DFT results

An O atom (bonded to 1 In and 3 Zn; 3.32 Å from the defect) at an O vacancy (charge 0; the missing O was bonded to 4 Zn; nearest metals Zn at 1.6 Å, Zn at 1.6 Å, Zn at 1.7 Å, Zn at 2.1 Å and Ga at 3.5 Å) in In-Ga-Zn oxide (amorphous, 5:1:6 metal atomic ratio) was studied in r2SCAN meta-GGA (remark: such values missed their lab check; a learned potential made the glass), where its ¹⁷O NMR quadrupolar coupling parameter C_Q equals 2.27 MHz and its η$_{Q}$ equals 0.23.

A Cl–P defect pair (Cl$_\text{C}$–P$_\text{Si}$) in 4H-SiC (4H polytype, charge +2, on the C site with 4 Si at 1.89 Å and the Si site with 4 C at 1.89 to 1.90 Å, atom: C with 1 P at 1.80 Å and 3 Si at 1.91 to 1.92 Å, 1.8 Å from the defect) was studied in HSE06 ΔSCF on r2SCAN geometries (remark: such values missed their lab check), where its C 1s BE shift referenced to the same crystallographic site in the pristine host equals 1.36 eV and its C 1s BE shift referenced to the mean over C sites in the pristine host equals 1.34 eV.

Within rev-vdW-DF2, the reaction Ti(N(CH3)2)3(Cp)* → Ti(CH3NCH2)(N(CH3)2)2(Cp)* + H* on Si-terminated C54-TiSi2(111) precovered with 17.6 Ti per nm² (1.82 nm² cell) (remark: this method missed its lab check on clean surfaces' barriers; the program warned about an electronic state) is found to have a TS energy vs. gas-phase reactant of -3.30 eV.

Within HSE06 hybrid DFT, a C–La defect pair (C$_\text{Al}$–La$_\text{Al}$) in α-Al$_{2}$O$_{3}$ (charge -2, spin 1/2, about C1 symmetry, nucleus: C with 2 O at 1.41 to 1.43 Å, 1 Al at 2.11 Å and 1 La at 2.78 Å, part of the defect and with the most spin) is found to have an A$_{iso}$(¹³C) of 245 MHz, a dipolar part of the ¹³C hyperfine interaction, (A∥ − A$_{iso}$)/2 of 84.2 MHz, an integrated spin magnetization in the atom's Voronoi volume of 0.724 electrons, a spin-up minus spin-down s occupation in the atom's PAW sphere of 0.047 electrons and a N$_{p}$↑ − N$_{p}$↓ in the atom's PAW sphere of 0.423 electrons.

antipolar orthorhombic (Pbca) ZrO2 with Ba on 6.25% of the cation sites and compensating vacancies on 3.12% of the O sites (clamped to the polar phase's (111) plane at +2% biaxial strain, in its own lowest orientation, one quasi-random Zr30Ba2O62 cell) was studied in r2SCAN+rVV10 (remark: not checked against measurements), where its shortest cell edge in the pseudocubic setting equals 5.075 Å, its median of the three pseudocubic lattice parameters equals 5.193 Å and its longest cell edge in the pseudocubic setting equals 5.352 Å.

Within RPBE//rev-vdW-DF2, the reaction AlH2(dmap)* → AlH(dmap)* + H* on Al-terminated NiAl(100) (dmap: 1-dimethylamino-2-propoxide) (remark: this method puts whole depositions too far uphill) is found to have a reaction energy with each species adsorbed separately of 0.09 eV.

a near-interface O vacancy at SiO$_{2}$ on fully relaxed Si$_{0.25}$Ge$_{0.75}$(001) (0.1 Å into the Si0.25Ge0.75 from interface 1, total charge +1, reaction: Si-H-Si → Si-Si + H on a nearby anion) was studied in r2SCAN + transition-state theory with a kT/h prefactor (remark: one path at one site in one model; the products have a lower arrangement; not checked against measurements), where its log10 of the backward rate constant in s⁻¹, including ZPE correction, at 125 °C equals 1.1 and its log10 of the backward rate constant in s⁻¹, including ZPE correction, at 400 °C equals 6.2.

Within RPBE//rev-vdW-DF2, HCOO adsorbed on Ir(111) precovered with 2.5 Me-amd per nm² (1.61 nm² cell, Me-amd: N,N'-dimethylacetamidinate) (remark: the same calculation in rev-vdW-DF2 missed its lab check on clean surfaces; the clean surface's cell may differ in width) is found to have a weakening of adsorption relative to the clean surface (positive if weaker) of 0.14 eV.

An In atom (neighbours O at 2.03, 2.04, 2.04 and 2.08 Å; H at 2.20 Å; nearest metal Zn at 3.08 Å; 2.2 Å from the defect) at interstitial H (charge 0; as H on metal; nearest metals Zn at 1.8 Å, In at 2.2 Å, In at 2.8 Å, In at 3.0 Å and Zn at 3.1 Å) in amorphous In-Zn mixed oxide with a molar In-to-Zn ratio of 5:1 was studied in HSE06 on r2SCAN geometries (remark: a learned potential made the glass; the structure isn't a minimum in HSE06; this method's Ga and In couplings were 30 to 70% too small in two measured radicals; the isotropic part lacks core polarization; this form is never the stable one in HSE06), where its isotropic hyperfine constant A$_{iso}$ of ¹¹⁵In equals -258 MHz, its smallest-magnitude principal value of the ¹¹⁵In hyperfine tensor equals -248 MHz, its A$_{mid}$(¹¹⁵In) (hyperfine principal value of intermediate magnitude) equals -257 MHz and its largest-magnitude eigenvalue of the In-115 hyperfine matrix equals -269 MHz.

A B–Fe defect pair (B$_\text{Si}$–Fe$_\text{i}$) in c-Si (net spin 4 μB at charge +1 and 3 μB at charge 0) was studied in r2SCAN meta-GGA (remark: one charge would lose its carrier to a band; this method missed its lab check), where its (0/+1) thermodynamic transition level above the valence band edge equals -0.13 eV and its (0/+1) thermodynamic transition level below the conduction band edge equals 0.90 eV.

Nb-doped α-Ga$_{2}$O$_{3}$ (R-3c) with 3.12% of the Ga sites substituted (1.3×10²¹ cm⁻³) (periodic array of neutral dopants, at the undoped r2SCAN lattice, no spin-orbit coupling) was studied in LAK on r2SCAN geometries (remark: not checked against measurements), where its calculated centroid of the majority-spin Nb d-derived in-gap level, measured from the valence band maximum equals 3.97 eV, its calculated lower band edge of the majority-channel Nb d gap level with respect to the VBM equals 3.96 eV, its calculated top of the majority-spin Nb d impurity band in the band gap, measured from the valence band maximum equals 3.98 eV, its filling fraction of the majority-spin Nb d state in the bandgap equals 96 % and its Nb character of the majority spin in-gap Nb d level equals 80 %.

A Ga atom (neighbours O at 1.89, 1.95, 1.95, 1.99 and 2.02 Å; nearest metal Ga at 2.92 Å; 1.82 Å from the defect) at an O vacancy (charge +2; the missing O was bonded to 3 Ga; nearest metals Ga at 1.8 Å, Ga at 1.9 Å, Ga at 2.6 Å, Ga at 3.2 Å and Ga at 3.3 Å) in amorphous Ga-Zn oxide (Ga:Zn = 5:1) was studied in r2SCAN meta-GGA (remark: such values missed their lab check; a learned potential made the glass; includes a lasting rearrangement of the glass), where its ⁷¹Ga quadrupolar coupling constant C_Q equals 29.2 MHz and its η$_{Q}$ equals 0.58.

An O atom (bonded to 3 Ga at 1.91 to 1.95 Å) in amorphous In-Ga mixed oxide with a molar In-to-Ga ratio of 1:5 (defect-free, quenched sample 8) was studied in LAK on r2SCAN geometries (remark: such values missed their lab check; a learned potential made the glass), where its ¹⁷O NMR quadrupolar coupling parameter C_Q equals 5.64 MHz.

Within r2SCAN meta-GGA, SiO2 (P42/mnm) (rutile-type structure, in tension along [100], other stresses relaxed) is found to have a Si-O bond length (most elongated bond of this type) under a tensile strain of 0% of 1.813 Å, a Si-O bond length (most elongated bond of this type) under a tensile strain of 1% of 1.821 Å, a Si-O bond length (most elongated bond of this type) under a tensile strain of 2.5% of 1.834 Å, a Si-O bond length (most elongated bond of this type) under a tensile strain of 5% of 1.862 Å, a Si-O bond length (most elongated bond of this type) under a tensile strain of 7.5% of 1.893 Å and a Si-O bond length (most elongated bond of this type) under a tensile strain of 10% of 1.930 Å.

SiH2(NHtBu)2 adsorbed on bare Ta(110) (coverage 0.81 per nm², intact) was studied in r2SCAN+rVV10 (remark: at best metastable, as a reacted form is lower in r2SCAN+rVV10), where its total Bader charge summed over the adsorbate atoms, net of nuclear charge equals -0.96 e and its Φ(with adsorbate) − Φ(without adsorbate) equals -1.57 eV.

Within r2SCAN+rVV10, the band of the antisymmetric C-H stretch of CH3 bonded to N (2 modes per cell) at the reacting site before the step NMe2* + H* → HNMe2 (earlier: HNMe2 dissociates at a bond to H) on pristine Rh(111) (1.0 nm² cell) (remark: not checked against measurements) is found to have an IR band intensity per simulation cell (electric field along the surface normal) of 0.0 km/mol.

Zn2SnO4 (P4122) with Si on 25% of the Sn sites (3.1×10²¹ cm⁻³) (periodic array of neutral dopants, at the undoped r2SCAN lattice, no spin-orbit coupling) was studied in TASK on r2SCAN geometries (remark: not checked against measurements), where its number of free carriers each dopant contributes to the host bands equals 0.00.

Diffusion of interstitial H in CoSi (P2$_{1}$3) (no tunneling) was studied in r2SCAN+rVV10 + harmonic transition-state theory on rescaled r2SCAN geometries and vibrations (remark: not checked against measurements; one hop wasn't confirmed by a DFT saddle, so a barrier may be higher), where its common logarithm of the diffusion constant in m² s⁻¹ at 100 °C equals -19.3, its common logarithm of the diffusion constant in m² s⁻¹ at 400 °C equals -13.3, its common logarithm of the diffusion constant in m² s⁻¹ at 800 °C equals -10.5, its effective activation energy of diffusivity, −k$_{B}$ d(ln D)/d(1/T), at 400 °C equals 1.01 eV and its log₁₀[D₀/(m² s⁻¹)] at 400 °C equals -5.7.

Within optB88-vdW//rev-vdW-DF2, the reaction SiH3Cl* → SiH2Cl* + H* on Si-terminated tetragonal MoSi2(112) precovered with 3.6 (Cp) per nm² (1.65 nm² cell) (remark: the same calculation in rev-vdW-DF2 missed its lab check on clean surfaces' barriers; the layer rearranges into a higher form than its reference, and a lower one may exist; the search may have missed a lower arrangement of the layer; the clean surface's cell may differ in width; it binds differently on the clean surface) is found to have a transition-state destabilization relative to the clean surface, both energies referenced to the gas (positive = less stable) of 0.55 eV.

A Ga atom (bonded to 4 O at 1.82 to 1.96 Å) in amorphous Ga-Zn mixed oxide with a molar Ga-to-Zn ratio of 1:1 (defect-free, quenched sample 4) was studied in r2SCAN with semicore states (remark: such values missed their lab check; a learned potential made the glass), where its ⁷¹Ga quadrupolar coupling constant C_Q equals -31.5 MHz.

A Cd–Fe defect pair (Cd$_\text{Ga}$–Fe$_\text{Ga}$) in wurtzite GaN (P6$_{3}$mc) (charge -1, spin 5/2, about Cs symmetry, nucleus: Ga with 4 N at 1.94 to 1.95 Å, 3.17 Å from the atom with the most spin, mean of 2 alike, the lower in isotropic coupling's size of 2 such) was studied in DD-PBE0 on HSE06 geometries (remark: the isotropic part lacks core polarization), where its A$_{iso}$(⁶⁹Ga) equals 6.49 MHz and its ⁶⁹Ga anisotropic hyperfine parameter b (A∥ = a + 2b) equals 0.87 MHz.

Within r2SCAN molecular dynamics, the recoil ejection of W from the surface of initially bare W(110), then modified (added H: 4.7 per nm²) (kick along the outward normal to the W atom, which has 10 W-W and 2 W-H bonds to the surface and lies 1.11 Å below the highest atom, 0.85 nm² cell at 0 K, one trajectory after a recoil of 11.54 eV) is found to have a site-projected magnetic moment of the W (atomic spheres) at 16.19 fs of 0.00 μB, a site-projected magnetic moment of the W (atomic spheres) at 31.59 fs of 1.38 μB, a site-projected magnetic moment of the W (atomic spheres) at 49.19 fs of 2.05 μB, a site-projected magnetic moment of the W (atomic spheres) at 68.99 fs of 2.85 μB, a site-projected magnetic moment of the W (atomic spheres) at 93.19 fs of 3.66 μB and a site-projected magnetic moment of the W (atomic spheres) at 123.84 fs of 4.15 μB.

Within DFT (PBEsol), a-Ti$_{54}$N$_{36}$O$_{10}$ (melt-quenched) (remark: one sample is partly crystalline; a learned potential made the glass) is found to have a typical distance from each O atom to its closest O neighbor of 2.71 Å, a characteristic distance from O to its nearest N neighbour of 2.68 Å, a characteristic distance from O to its nearest Ti neighbour of 1.95 Å, a typical distance from each N atom to its closest N neighbor of 2.74 Å, a characteristic distance from N to its nearest Ti neighbour of 1.99 Å and a typical distance from each Ti atom to its closest Ti neighbor of 2.72 Å.

Within RPBE//rev-vdW-DF2, adsorbed Ta(CH$_{3}$)$_{2}$Cl on the aluminum-terminated (110) surface of Al$_{3}$Ta already bearing 2.9 C$_{2}$H$_{5}$ per square nanometer (1.4 nm² cell) (remark: the same calculation in rev-vdW-DF2 missed its lab check on clean surfaces) is found to have a formation energy ΔE$_{f}$ with respect to solid tantalum and gaseous CH$_{4}$, HCl and H$_{2}$ of 1.31 eV and a weakening of adsorption relative to the clean surface (positive if weaker) of 0.34 eV.